Simulation summary

[r2SCAN meta-GGA] orthorhombic-phase Hf0.5Zr0.5O2 layer contacted on both sides by W(001), with oxygen added at 6.0 atoms nm⁻², W atom (bonded to 1 H at 2.02 Å, 1 O at 2.05 Å and 8 W at 2.62 to 3.43 Å; bonded to the added H; in the electrode's outer plane that the polarization points towards) at H on O's site (1.1 Å outside the electrode's outer plane that the polarization points towards) in a stack (remark: one small model of the interface; the stack has a lower, rebuilt form; includes a wider rearrangement of the stack): Bader charge of W (ground state) = 0.56 e
[r2SCAN on r2SCAN+rVV10 geometries] pristine tungsten (110) substrate, surface W atom (bonded to 10 W, and to Cl and Al of the adsorbate; 0.1 Å above the adsorbate-free surface's top heavy atom; one of 2 alike) beside reacted AlCl3 (split into AlCl (on W) and 2 × Cl (on W)), coverage = 0.88/nm2 (remark: other products may be lower): Bader charge of W (ground state) = -0.21 e, Bader charge of W (with the core hole, counting its charge) = -0.79 e, range of the initial-state W 4f7/2 shifts over the like atoms (highest less lowest) = 0.18 eV